According to PBE0-D3(BJ) on r2SCAN+rVV10 geometries, the reaction Si-C + H2 → Si-H + H-C of one molecule with one Si-C bond in amorphous SiOCN with 11% H (modelled as Si40O40N18C10H14) (at one 1.98 Å bond picked for a low product, with the attacked Si bonded to 3 O and 1 C, and the leaving C to 2 H and 2 Si at angles of 101°, 102° and 140° to the bond) (remark: the glass is a bond-switching model) has a calculated HOMO–LUMO gap at Γ of the initial molecule-free cell of 6.46 eV, a calculated Γ–Γ gap of the periodic cell at the reactant-complex geometry of 6.50 eV, a calculated zone-center band gap of the transition-state supercell of 6.02 eV and a calculated Γ-point band gap of the product supercell of 6.58 eV. At the PBE0-D3(BJ) on r2SCAN+rVV10 geometries level, the reaction Si-O + H2O → Si-OH + H-O of one molecule with one Si-O bond in a-SiO2 (normal density, bond-switching model) (for cleavage of one 1.63 Å bond selected for a low transition-state energy, where the attacked Si has 4 O neighbors and the departing O has 2 Si neighbors, with an Si–O–Si angle of 130°) (remark: the glass is a bond-switching model) shows a calculated HOMO–LUMO gap at Γ of the initial molecule-free cell of 8.31 eV, a calculated Γ–Γ gap of the periodic cell at the reactant-complex geometry of 7.89 eV, a calculated zone-center band gap of the transition-state supercell of 8.12 eV and a calculated Γ-point band gap of the product supercell of 8.30 eV. According to r2SCAN+rVV10, the reaction Si-O + H2O → Si-OH + H-O of one molecule with one Si-O bond in Al2SiO5 glass (at one 1.61 Å bond between the attacked Si (bonded to 4 O) and the leaving O (bonded to 1 Si and 1 Al, bond angle 122°), selected for its low transition state) (remark: a learned potential made the glass; the attacked bond doesn't fully break) has a calculated zone-center band gap of the transition-state supercell of 4.59 eV and a calculated Γ-point band gap of the product supercell of 4.73 eV. At the PBE0-D3(BJ) on r2SCAN+rVV10 geometries level, the reaction Si-H + H2O → Si-OH + H2 of one molecule with one Si-H bond in amorphous hydrogenated silicon carbide (a-SiC:H) containing 42 at.% hydrogen (Si40C44H60 model) (cleavage of one 1.49 Å bond chosen for a low-lying transition state, the Si under attack having one H neighbor at 1.49 Å and three C at 1.86, 1.90 and 1.92 Å, the leaving H bonded to 1 Si) (remark: the glass is a bond-switching model) shows a calculated HOMO–LUMO gap at Γ of the initial molecule-free cell of 4.32 eV, a calculated Γ–Γ gap of the periodic cell at the reactant-complex geometry of 4.33 eV, a calculated zone-center band gap of the transition-state supercell of 4.38 eV and a calculated Γ-point band gap of the product supercell of 4.35 eV. At the r2SCAN+rVV10 level, the reaction Ta-O + NH3 → Ta-NH2 + H-O of one molecule with one Ta-O bond in Ta2O5 glass (for one representative 2.13 Å Ta–O bond, attacked Ta coordinated by 6 O, leaving O by 3 Ta, at 98° and 147° to the breaking bond) (remark: a learned potential made the glass) shows a calculated HOMO–LUMO gap at Γ of the initial molecule-free cell of 3.70 eV and a calculated Γ–Γ gap of the periodic cell at the reactant-complex geometry of 3.63 eV. According to PBE0-D3(BJ) on r2SCAN+rVV10 geometries, the reaction Mg-O + H2O → Mg-OH + H-O of one molecule with one Mg-O bond in MgSiO3 glass (one typical reaction site, bond length 1.99 Å, first shell of the attacked Mg: 5 O, of the leaving O: 1 Si and 2 Mg at 121° and 145° to the bond) (remark: a learned potential made the glass; the attacked bond doesn't fully break; the product is barely a minimum) has a calculated zone-center band gap of the transition-state supercell of 6.21 eV and a calculated Γ-point band gap of the product supercell of 6.20 eV. According to PBE0-D3(BJ) on r2SCAN+rVV10 geometries, the reaction Si-O + H2O → Si-OH + H-O of one molecule with one Si-O bond in Si4O5N2 glass (one typical bond, r = 1.62 Å, θ(Si–O–Si) = 124°, nearest neighbors of attacked Si: 3 O and 1 N, of leaving O: 2 Si) (remark: a learned potential made the glass) has a calculated HOMO–LUMO gap at Γ of the initial molecule-free cell of 6.73 eV and a calculated Γ–Γ gap of the periodic cell at the reactant-complex geometry of 6.64 eV. According to PBE0-D3(BJ) on r2SCAN+rVV10 geometries, the reaction Si-N + NH3 → Si-NH2 + H-N of one molecule with one Si-N bond in hydrogenated amorphous silicon carbonitride (SiCN:H) with 39% H (modelled as Si36N22C28H54) (at one 1.72 Å bond picked as typical, with the attacked Si bonded to 3 N and 1 C, and the leaving N to 1 H and 2 Si at angles of 118° and 128° to the bond) (remark: the glass is a bond-switching model; the highest of 2 saddles) has a calculated zone-center band gap of the transition-state supercell of 4.89 eV. At the PBE0-D3(BJ) on r2SCAN+rVV10 geometries level, the reaction Si-O + HBr → Si-Br + H-O of one molecule with one Si-O bond in organosilicate glass (SiCOH) with one methyl group to each Si (modelled as Si22C22O33H66) (at one 1.64 Å bond picked for a low transition state, with the attacked Si bonded to O at 1.62, O at 1.64, O at 1.65 and C at 1.84 Å, and the leaving O to 2 Si at an angle of 127° to the bond) (remark: the glass is a bond-switching model) shows a calculated HOMO–LUMO gap at Γ of the initial molecule-free cell of 7.60 eV, a calculated Γ–Γ gap of the periodic cell at the reactant-complex geometry of 7.72 eV, a calculated zone-center band gap of the transition-state supercell of 7.07 eV and a calculated Γ-point band gap of the product supercell of 7.58 eV. According to r2SCAN+rVV10, the reaction P=O + HF → P(F)-OH of one molecule with one P=O bond in BPSG with an atomic ratio B:P:Si = 3:2:14 (modeled as Si28B6P4O75) (at one 1.46 Å bond picked for a low transition state and for a low product, with the attacked P bonded to 4 O, and the double bond's O to 1 P) (remark: the glass is a bond-switching model) has a calculated HOMO–LUMO gap at Γ of the initial molecule-free cell of 5.61 eV, a calculated Γ–Γ gap of the periodic cell at the reactant-complex geometry of 5.70 eV and a calculated Γ-point band gap of the product supercell of 5.87 eV. According to PBE0-D3(BJ) on r2SCAN+rVV10 geometries, the reaction Si-O + NH3 → Si-NH2 + H-O of one molecule with one Si-O bond in Si27C18O45H54 model of organosilicate glass (SiCOH) with a methyl-to-silicon ratio of 2:3 (one typical bond, r = 1.63 Å, θ(Si–O–Si) = 148°, nearest neighbors of attacked Si: 3 O and 1 C, of leaving O: 2 Si) (remark: the glass is a bond-switching model) has a calculated HOMO–LUMO gap at Γ of the initial molecule-free cell of 7.88 eV, a calculated Γ–Γ gap of the periodic cell at the reactant-complex geometry of 6.98 eV, a calculated zone-center band gap of the transition-state supercell of 7.00 eV and a calculated Γ-point band gap of the product supercell of 6.71 eV. At the PBE0-D3(BJ) on r2SCAN+rVV10 geometries level, the reaction Si-H + H2O → Si-OH + H2 of one molecule with one Si-H bond in hydrogenated a-SiCN containing 21 atom % H (Si46N32C26H28 supercell) (at one 1.49 Å bond picked for a low transition state and for a low product, with the attacked Si bonded to 1 H and 3 N, and the leaving H to 1 Si) (remark: the glass is a bond-switching model; this glass's gap and easiest reactions may be those of defects) shows a calculated HOMO–LUMO gap at Γ of the initial molecule-free cell of 3.19 eV, a calculated Γ–Γ gap of the periodic cell at the reactant-complex geometry of 3.21 eV, a calculated zone-center band gap of the transition-state supercell of 3.15 eV and a calculated Γ-point band gap of the product supercell of 3.19 eV.